DFT results

BEEF-vdW predicts that a neutral zinc-on-gold antisite defect (5-fold site) in Ca3Au4Zn7 in P-1 (28-atom supercell) has a DOS within ~0.4 eV of EF of 0.419 states/eV per atom. r²SCAN gives Fe substituting for Ru in YRu4P2 in P42/mnm (1 in 16) a DOS within ~0.4 eV of EF of 0.700 states/eV per atom, a spin polarization near the Fermi level of 0.22 %, a total spin magnetic moment of the cell of 3.713 μB and a maximum local spin moment of 2.875 μB. PBEsol gives Pd substituting for Cu in SrPt2CuGa in I-4m2 (1 in 5) a DOS within ~0.4 eV of EF of 0.438 states/eV per atom. HSE06 gives Pb substituting for Sb in YZrSb in I4/mmm (1 in 10) a DOS within ~0.4 eV of EF of 0.815 states/eV per atom. r²SCAN gives Nb3S in Pm-3n a DOS within ~0.4 eV of EF of 0.520 states/eV per atom. HISS predicts that a neutral Ba vacancy in Ba2SrPd4Sn3 in P-4m2 (30-atom cell) has a DOS within ~0.4 eV of EF of 0.430 states/eV per atom. r²SCAN predicts that P substituting for S (site 2 of 2) in Sc6Se2S3 in C2/m (1 in 9) has a DOS within ~0.4 eV of EF of 0.501 states/eV per atom. PBEsol predicts that LaFePtB2 in F222 (remark: doubtful: it relaxed to a cell whose proportions differ from the given one's by over 8%) has a DOS within ~0.4 eV of EF of 0.481 states/eV per atom, an isotropic shear modulus μ (Hill approximation) of 86.14 GPa, a polycrystalline Young's modulus (Hill) of 214.2 GPa, a polycrystalline Poisson's ratio ν (Hill average) of 0.243, a longitudinal wave velocity of the polycrystalline aggregate of 5.146 km s⁻¹ and a speed of sound (shear waves, polycrystal) of 2.997 km s⁻¹. PBEsol gives a neutral hafnium-on-titanium antisite defect in ordered Hf0.5Ti0.5N in R3m (28-atom supercell) a DOS within ~0.4 eV of EF of 0.384 states/eV per atom. mBEEF predicts that a neutral Pd-on-Fe antisite (next to 2 Fe, 4 Ni, 4 Pd and 2 Pt) in Fe3PtPd2Ni2 in Cm (32-atom cell) has a DOS within ~0.4 eV of EF of 0.678 states/eV per atom, a spin polarization near the Fermi level of -57.02 %, a total spin magnetic moment of the cell of 43.74 μB and a maximum local spin moment of 3.328 μB. r²SCAN gives O substituting for C (site 1 of 3) in W4MoC5 in P-6m2 (2.86% O) a DOS within ~0.4 eV of EF of 0.121 states/eV per atom. PBEsol predicts that a neutral vacant rubidium site in RbO8 in C2/m (36-atom supercell) (remark: doubtful: the average over energy may be far from the value at the Fermi level itself, and can even change the other way) has a DOS within ~0.4 eV of EF of 0.336 states/eV per atom. PBEsol gives a neutral nickel-on-copper antisite defect in NiAgCu2 in P4/mmm (32-atom supercell) a DOS within ~0.4 eV of EF of 0.805 states/eV per atom. HSE06 gives a neutral hafnium-on-tantalum antisite defect (site 1 of 3) in HfTa3V4C8 in Pm (32-atom supercell) a DOS within ~0.4 eV of EF of 0.309 states/eV per atom. PBEsol gives a neutral N vacancy (site 4 of 4) in Ga2AlN2As in Pm (24-atom cell) a DOS within ~0.4 eV of EF of 0.163 states/eV per atom. N12 gives Zr2Ti2As4Te3Se in C2 a DOS within ~0.4 eV of EF of 0.256 states/eV per atom.